reduced-density amorphous InGaZnO$_4$ (ρ = 4.75 g cm⁻³), H atom (neighbours Ga at 1.60 Å (which has 3 O), Zn at 2.03 Å (4 O); nearest O at 2.49 and 2.70 Å) at an O vacancy holding one H (charge +1; as H on metal; the missing O was bonded to 2 In, 1 Ga and 1 Zn; nearest metals Zn at 2.1 Å, Ga at 2.2 Å, In at 2.6 Å, In at 2.7 Å and Ga at 3.3 Å) by HSE06 on r2SCAN geometries (remark: such values missed their lab check, which had only other elements; a learned potential made the glass) => nuclear quadrupole coupling constant C_Q of ²H 0.075 MHz, EFG asymmetry parameter η 0.14